Relaxed structures from a DFT study of the etch step (*Ge)GeH3 → *GeH + GeH2(g) (GeH2 leaving; once the site has reacted with 2 H2) on Ge(111), with one H on each top Ge atom

They can include metastable forms, forms that only their symmetry keeps from distorting, and reference structures, such as a clean host or a free molecule. Many lattices were held, and may come from another functional. Learned potentials proposed many of the starting structures, and made any amorphous part.

A slab (54 Ge and 22 H atoms), relaxed in r2SCAN+rVV10 with the first 27 atoms held:
76
Lattice="11.9997 0 0 -5.9999 10.3921 0 0 0 25" pbc="T T F"
H 0 0 6
H 4 0 6
H 8 0 6
H -2 3.464 6
H 2 3.464 6
H 6 3.464 6
H -4 6.928 6
H 0 6.928 6
H 4 6.928 6
Ge 0 0 7.541
Ge 4 0 7.541
Ge 8 0 7.541
Ge -2 3.464 7.541
Ge 2 3.464 7.541
Ge 6 3.464 7.541
Ge -4 6.928 7.541
Ge 0 6.928 7.541
Ge 4 6.928 7.541
Ge 0 2.309 8.358
Ge 4 2.309 8.358
Ge 8 2.309 8.358
Ge -2 5.773 8.358
Ge 2 5.773 8.358
Ge 6 5.773 8.358
Ge -4 9.237 8.358
Ge 0 9.237 8.358
Ge 4 9.237 8.358
Ge 0.001 2.305 10.795
Ge 8 2.303 10.794
Ge 4.002 2.371 10.843
Ge -1.998 5.762 10.794
Ge 1.994 5.781 10.814
Ge 6.007 5.783 10.809
Ge -0.017 9.245 10.777
Ge 4.004 9.235 10.791
Ge -3.961 9.257 10.766
Ge 6.051 8.11 11.541
Ge 10.002 1.145 11.613
Ge 2.01 1.157 11.605
Ge 5.993 1.154 11.604
Ge 0.001 4.608 11.624
Ge 8.003 4.608 11.615
Ge -1.995 8.067 11.608
Ge 1.978 8.099 11.58
Ge 4 4.704 11.759
Ge 6.108 8.05 13.949
Ge 1.97 1.035 14.036
Ge 6.001 1.069 14.035
Ge -2.001 8.014 14.048
Ge 1.891 8.084 14.001
Ge 9.996 1.096 14.056
Ge 0.014 4.549 14.068
Ge 7.999 4.545 14.056
Ge 3.993 4.517 14.281
H 4.853 7.229 14.263
H 3.164 7.336 14.429
Ge 10.006 3.402 14.846
Ge -0.021 6.864 14.843
Ge 8.016 6.855 14.83
Ge -2.005 10.32 14.833
Ge 1.993 10.342 14.841
Ge 5.975 10.294 14.835
Ge 1.965 3.299 14.855
Ge 6.036 3.334 14.859
H 1.878 3.26 16.404
H 6.151 3.279 16.403
H 10.003 3.41 16.396
Ge 3.841 5.835 16.359
H -0.036 6.913 16.39
H 7.985 6.902 16.378
H -2.002 10.34 16.384
H 1.981 10.332 16.39
H 6.003 10.275 16.384
H 2.408 6.286 16.649
H 4.798 7.01 16.566
H 4.18 4.743 17.384

A slab (54 Ge and 22 H atoms), relaxed in r2SCAN+rVV10 with the first 27 atoms held:
76
Lattice="11.9997 0 0 -5.9999 10.3921 0 0 0 25" pbc="T T F"
H 0 0 6
H 4 0 6
H 8 0 6
H -2 3.464 6
H 2 3.464 6
H 6 3.464 6
H -4 6.928 6
H 0 6.928 6
H 4 6.928 6
Ge 0 0 7.541
Ge 4 0 7.541
Ge 8 0 7.541
Ge -2 3.464 7.541
Ge 2 3.464 7.541
Ge 6 3.464 7.541
Ge -4 6.928 7.541
Ge 0 6.928 7.541
Ge 4 6.928 7.541
Ge 0 2.309 8.358
Ge 4 2.309 8.358
Ge 8 2.309 8.358
Ge -2 5.773 8.358
Ge 2 5.773 8.358
Ge 6 5.773 8.358
Ge -4 9.237 8.358
Ge 0 9.237 8.358
Ge 4 9.237 8.358
Ge -0.001 2.308 10.796
Ge 8.003 2.304 10.795
Ge 4.005 2.35 10.827
Ge -1.997 5.769 10.796
Ge 1.996 5.777 10.814
Ge 6.009 5.785 10.809
Ge -0.012 9.24 10.78
Ge 4.001 9.233 10.794
Ge -3.975 9.254 10.77
Ge 10.003 1.146 11.616
Ge 2.008 1.161 11.603
Ge 6 1.15 11.606
Ge 0.001 4.612 11.627
Ge 8.005 4.61 11.614
Ge -2.001 8.076 11.609
Ge 1.981 8.092 11.594
Ge 6.038 8.108 11.567
Ge 4.007 4.676 11.719
Ge 1.983 1.096 14.034
Ge 6.015 1.066 14.041
Ge -2.024 8.04 14.048
Ge 1.885 8.076 14.019
Ge 6.096 8.097 13.982
Ge 10.001 1.111 14.06
Ge -0.004 4.589 14.075
Ge 8.005 4.576 14.054
Ge 4.008 4.376 14.21
H 4.8 7.393 14.378
H 3.131 7.318 14.483
Ge 7.997 6.881 14.846
Ge -2.01 10.347 14.834
Ge 2.01 10.337 14.849
Ge 6.001 10.347 14.841
Ge 6.084 3.326 14.883
Ge 1.93 3.353 14.904
Ge 10.002 3.418 14.851
Ge -0.048 6.897 14.859
H 4.168 5.769 15.07
H 1.88 3.273 16.443
H 6.162 3.291 16.425
H 9.997 3.429 16.4
H -0.072 6.94 16.403
H 7.99 6.911 16.393
H 1.995 10.337 16.397
H 6.021 10.33 16.388
H -2.007 10.364 16.384
H 2.385 6.013 16.671
Ge 3.959 6.143 16.808
H 4.092 4.626 17.238
